Calculated properties

[PET-MAD-S 1.6 (machine-learned potential)] strontium lithium fluoride (SrLi₆F₈) (space group R3̄): G_VRH = 25.72 GPa, Young's modulus (Voigt–Reuss–Hill average) = 67.39 GPa, C11 = 100.8 GPa, C12 = 45.16 GPa, C13 = 38.60 GPa, C33 = 88.31 GPa
[PET-OMAD-S (machine-learned potential)] Ta2W2Nb (space group I4mm): G_VRH = 54.07 GPa, Young's modulus (Voigt–Reuss–Hill average) = 149.3 GPa, C11 = 287.6 GPa, C12 = 172.2 GPa, C13 = 167.8 GPa, C33 = 283.5 GPa
[MACE-MPA-0 (machine-learned potential)] Rh₄Sn₇Pb intermetallic (space group P4̄3m): G_VRH = 24.68 GPa, Young's modulus (Voigt–Reuss–Hill average) = 67.14 GPa, largest normal-mode wavenumber at the simulation cell's Brillouin-zone center = 159.0 cm⁻¹, energy of mixing ΔE_mix (reference states: RhSn₂ and RhPb₂, both in space group Fm3̄m) = 8.421 meV/atom, VRH Poisson's ratio = 0.360, polycrystalline P-wave velocity = 3.529 km/s
[MACE-MPA-0 (machine-learned potential)] Sc3MnIn2 (space group P4/mmm): G_VRH = 36.16 GPa, Young's modulus (Voigt–Reuss–Hill average) = 87.91 GPa, C11 = 79.33 GPa, C12 = 25.86 GPa, C13 = 43.49 GPa, C33 = 84.70 GPa
[GGA-PBEsol] cadmium bismuth oxide (Cd₄Bi₆O₁₃) (space group Amm2): G_VRH = 21.09 GPa, Young's modulus (Voigt–Reuss–Hill average) = 57.43 GPa, VRH Poisson's ratio = 0.362, polycrystalline P-wave velocity = 3.320 km/s, isotropic aggregate V_S = 1.544 km/s
[PET-OMAD-S (machine-learned potential)] RbCu3Se2 (space group P-3m1): G_VRH = 10.32 GPa, Young's modulus (Voigt–Reuss–Hill average) = 26.05 GPa, C11 = 41.20 GPa, C12 = 13.59 GPa, C13 = 13.38 GPa, C33 = 17.25 GPa
[GGA-PBEsol] CdMg2Zn2S2Te3 (space group Cm): G_VRH = 17.85 GPa, Young's modulus (Voigt–Reuss–Hill average) = 47.76 GPa, largest normal-mode wavenumber at the simulation cell's Brillouin-zone center = 343.2 cm⁻¹, energy of mixing ΔE_mix (reference states: CdZn₄S₂Te₃ and CdMg₄S₂Te₃, both in space group Cm) = 26.25 meV/atom, VRH Poisson's ratio = 0.338, polycrystalline P-wave velocity = 3.999 km/s
[GGA-PBEsol] Sn₂Au₄SbBi (space group I4/mmm): G_VRH = 18.56 GPa, Young's modulus (Voigt–Reuss–Hill average) = 52.01 GPa, VRH Poisson's ratio = 0.401
[PET-OMat-S (machine-learned potential)] In₃B₃As₄Sb₂ (space group P3m1): G_VRH = 22.43 GPa, Young's modulus (Voigt–Reuss–Hill average) = 59.84 GPa, C11 = 76.64 GPa, C12 = 34.92 GPa, C13 = 58.34 GPa, C33 = 123.5 GPa
[PET-OMAD-S (machine-learned potential)] Ti2TaN3 (space group I4/mmm): G_VRH = 140.9 GPa, Young's modulus (Voigt–Reuss–Hill average) = 361.6 GPa, C11 = 455.6 GPa, C12 = 263.0 GPa, C13 = 118.2 GPa, C33 = 585.2 GPa
[MACE-MPA-0 (machine-learned potential)] copper gallium oxide (CuGa₅O₈) (space group F4̄3m): G_VRH = 66.57 GPa, Young's modulus (Voigt–Reuss–Hill average) = 175.2 GPa, C11 = 221.6 GPa, C12 = 127.2 GPa, C44 = 83.81 GPa, VRH Poisson's ratio = 0.316
[HISS] LuRb₃Br₄Cl₂ (space group P1̄): G_VRH = 5.64 GPa, Young's modulus (Voigt–Reuss–Hill average) = 14.81 GPa, largest normal-mode wavenumber at the simulation cell's Brillouin-zone center = 249.5 cm⁻¹, energy of mixing ΔE_mix (reference states: Rb₃LuCl₆ and Rb₃LuBr₆, both in space group R3̄) = -6.205 meV/atom, VRH Poisson's ratio = 0.313, polycrystalline P-wave velocity = 2.409 km/s